| crystal | space group | system | measured | method | remark | result |
|---|---|---|---|---|---|---|
| ErNiGa$_5$ | P4/mmm | constrained to the ScNiGa$_5$ lattice | - | SevenNet-0 (machine-learned potential) | - | elastic stiffness coefficient c$_{44}$ 27.90 GPa; isotropic Poisson ratio (VRH) 0.356; longitudinal sound speed in the polycrystalline material 3.952 km s⁻¹; speed of sound (shear waves, polycrystal) 1.868 km s⁻¹; elastic Debye temperature θ$_D$ 245.2 K |
| WMoRuCo5 | Amm2 | - | - | PET-OMat-S (machine-learned potential) | - | volume per atom 12.0 Å3/atom |
| SeOCl$_2$ | P2$_1$/m | external pressure of 1 GPa | - | HSEsol | - | threshold energy for strong absorption (10 per micrometer) 4.355 eV; reflectivity at 589 nm 12.65 %; refractive index at a wavelength of 589 nm 2.104; k at 589 nm 0.000; refractive index at a wavelength of 193 nm 1.492; k at 193 nm 1.146 |
| MnPt$_7$Si$_2$ | I4/mmm | -1% axial strain in the [001] direction | - | DFT (PBEsol) | - | volume per atom 15.0 Å3/atom |
| AlSiGe$_2$C$_3$N | Pm | - | - | r2SCAN+D3(BJ)-ATM | - | hole eff. mass (directional harmonic avg.) 0.550 m0 |
| In$_2$Ga$_2$NAs$_3$ | P3m1 | - | - | v2-sregTM | - | calculated bandgap energy 0.00 eV |
| SnTaS$_2$Te$_2$ | P3m1 | - | - | r2SCAN+D3(BJ) | - | mean density of states in a window of roughly ±0.2 eV centred on E$_F$ 0.589 states/eV per atom |
| CoCu | P$\bar{3}$m1 | - | - | EAM (force field) | - | lowest ω$_{opt}$(Γ) (< 0 if imaginary) 64.54 cm^-1 |
| UPt$_2$In | I4/mmm | +2% isotropic strain within the (001) plane | - | DFT (PBEsol) | - | volume per atom 19.4 Å3/atom |
| niobium pentoxide | Pnma | - | Nb2O5 (B, C2/c): refractive index 2.64 (at 632.8 nm) | HSE06 hybrid DFT | - | threshold energy for strong absorption (10 per micrometer) 5.147 eV; reflectivity at 589 nm 13.32 %; refractive index at a wavelength of 589 nm 2.149; k at 589 nm 0.000; refractive index at a wavelength of 193 nm 2.646; k at 193 nm 1.339 |
| TiAg$_6$Al$_5$ | Cmmm | +1% isotropic strain within the (001) plane | - | r2SCAN meta-GGA | - | volume per atom 16.5 Å3/atom |
| BiAlCl$_6$ | R$\bar{3}$ | - | - | r2SCAN meta-GGA | - | electron effective mass 1.01 m0 |
| Cu2SiSe3 | Cm | Cm order with 50% unlike pairs | - | DFT (PBEsol) | doubtful: it relaxed to a cell whose proportions differ from the given one's by over 8% | mean density of states in a window of roughly ±0.4 eV centred on E$_F$ 0.298 states/eV per atom; energy relative to the Imm2 ordering 83.55 meV per atom |
| Mo$_2$Ag$_3$Co$_3$ | Amm2 | - | - | PBEsol+DMFT | - | largest lasting magnetic moment of any d shell in the paramagnetic regime 0.380 μ_B; largest instantaneous d-shell moment m$_{inst}$ 1.877 μ_B; ratio of the quasiparticle effective mass to the band mass 1.436 |
| BaSr4Sc | Amm2 | - | - | BEEF-vdW | - | mean density of states in a window of roughly ±0.2 eV centred on E$_F$ 2.165 states/eV per atom |
| AgZnInTe$_3$ | Cm | - | - | r2SCAN meta-GGA | - | volume per atom 32.1 Å3/atom |
| GeS | P21/m | - | GeS (Pnma): formation enthalpy -69 kJ/mol, or -0.358 eV/atom (298 K) | DFT-LDA | doubtful: it relaxed to a cell whose proportions differ from the given one's by over 8% | heat of formation -0.36 eV atom⁻¹ |
| Mo$_4$TaN$_4$ | I4/m | - | - | DFT (PBEsol) | - | mean density of states in a window of roughly ±0.2 eV centred on E$_F$ 0.348 states/eV per atom |
| AuBiS | P1 | - | - | r2SCAN meta-GGA | - | volumetric mass density 8.730 g/cm^3; average distance from each atom to its closest neighbor 2.435 angstrom; cell length a 4.445 angstrom; b 6.360 angstrom; lattice parameter c 6.414 angstrom; average nearest-neighbor distance at the 3-coordinate Au site 2.591 angstrom |
| MgY2 | I4/mmm | +2.25% biaxial strain in the (100) plane | - | r2SCAN+SOC | - | mean density of states in a window of roughly ±0.2 eV centred on E$_F$ 1.358 states/eV per atom; ⟨v$_F$⟩ 2.197 10⁵ m/s; E$_{strained}$ − E$_{unstrained}$ 6.072 meV per atom; mean biaxial stress (tension positive) 1.376 GPa |
| Ta$_8$Ru$_3$Cd | P4/mmm | - | - | DFT-LDA | - | mean density of states in a window of roughly ±0.4 eV centred on E$_F$ 0.857 states/eV per atom |
| ordered Hf$_{0.5}$Zr$_{0.5}$Ni$_2$ | F$\bar{4}$3m | - | - | r2SCAN meta-GGA | - | heat of formation -0.42 eV atom⁻¹ |
| NaScW$_2$O$_8$ | P$\bar{3}$m1 | constrained to the NaAlW$_2$O$_8$ lattice | - | HSE06 hybrid DFT | - | average distance from each atom to its closest neighbor 1.837 angstrom; average nearest-neighbor distance at the 6-coordinate Sc site 2.041 angstrom |
| ZnInPS | R3m | - | - | MACE-MPA-0+D3(BJ) (machine-learned potential) | - | volume per atom 22.7 Å3/atom |
| WReS$_2$Te$_2$ | Cm | external pressure of 6 GPa | - | r2SCAN+D3(BJ) | - | distance from tellurium to the furthest atom in its first coordination sphere 2.742 angstrom; relative volume change -9.086 % |
| In6GaAlN8 | P3m1 | - | - | DFT (PBEsol) | - | hole eff. mass (directional harmonic avg.) 0.145 m0 |
| Ba$_5$SrLa$_2$Cd$_8$ | I4/mmm | - | - | r2SCAN meta-GGA | - | heat of formation -0.35 eV atom⁻¹ |
| Au$_3$NbS$_3$Se | R3m | - | - | HSE06 hybrid DFT | - | volume per atom 26.6 Å3/atom |
| CdZn$_5$S$_5$Se | P3m1 | - | - | DFT (PBEsol) | - | bulk modulus B$_0$ 72 GPa |
| Ba$_2$Zn$_7$Al | P$\bar{4}$m2 | - | - | HSE06 hybrid DFT | - | mean density of states in a window of roughly ±0.2 eV centred on E$_F$ 0.516 states/eV per atom |
| MgPd$_5$Cd$_2$ | I4/mmm | constrained to the MgPd$_5$Zn$_2$ lattice | - | HSE06 hybrid DFT | - | mean density of states in a window of roughly ±0.2 eV centred on E$_F$ 0.145 states/eV per atom |
| Cd6SSeTe4 | Cm | - | - | HSE06 hybrid DFT | - | calculated minimum direct band gap 1.612 eV |